DFT results

DFT (r2SCAN) predicts that NbYB4 [P6/mmm] has a permittivity at 633 nm (ε1) of 2.3 and a permittivity at 633 nm (ε2) of 22.
DFT (r2SCAN) predicts that Fe2CuSe4 [Fd-3m] has a permittivity at 633 nm (ε1) of 2.4 and a permittivity at 633 nm (ε2) of 11.
DFT (r2SCAN) gives TaTiN2 [P4/mmm] a permittivity at 633 nm (ε1) of -20 and a permittivity at 633 nm (ε2) of 4.0.
DFT (r2SCAN) gives PtPd2HgO6 [Cmmm] a permittivity at 633 nm (ε1) of 4.6 and a permittivity at 633 nm (ε2) of 17.
DFT (r2SCAN) gives HoNiGa [Pnma] a permittivity at 633 nm (ε1) of -2.4 and a permittivity at 633 nm (ε2) of 19.
DFT (r2SCAN) predicts that Ir2MnMo [P4/mmm] has a permittivity at 633 nm (ε1) of 8.9 and a permittivity at 633 nm (ε2) of 47.
r²SCAN+rVV10 predicts that Sr5Au2N2 [C2/m] has a permittivity at 633 nm (ε1) of 3.6 and a permittivity at 633 nm (ε2) of 10.
DFT (r2SCAN) gives Sn3AlZr5 [P63/mcm] a permittivity at 633 nm (ε1) of 6.4 and a permittivity at 633 nm (ε2) of 20.
DFT (r2SCAN) predicts that Ga5ZnBa2 [Cmcm] has a permittivity at 633 nm (ε1) of 4.4 and a permittivity at 633 nm (ε2) of 22.
r²SCAN+rVV10 gives RhSrBaAs [Amm2] a permittivity at 633 nm (ε1) of 12 and a permittivity at 633 nm (ε2) of 23.
DFT (r2SCAN) predicts that AlAg5La6 [Cmmm] has a permittivity at 633 nm (ε1) of -5.2 and a permittivity at 633 nm (ε2) of 14.
DFT (r2SCAN) gives Ru4Hf3Ge [Pmmm] a permittivity at 633 nm (ε1) of 12 and a permittivity at 633 nm (ε2) of 20.
DFT (r2SCAN) gives Zn6AgRh [Pmm2] a permittivity at 633 nm (ε1) of -7.3 and a permittivity at 633 nm (ε2) of 17.
r²SCAN+rVV10 predicts that Bi2Tl [P6/mmm] has a permittivity at 633 nm (ε1) of -21 and a permittivity at 633 nm (ε2) of 18.
DFT (r2SCAN) predicts that PdSbS [Pca21] has a permittivity at 633 nm (ε1) of 4.7 and a permittivity at 633 nm (ε2) of 18.
DFT (r2SCAN) gives Pt6Sr2BAs [I4mm] a permittivity at 633 nm (ε1) of -1.4 and a permittivity at 633 nm (ε2) of 24.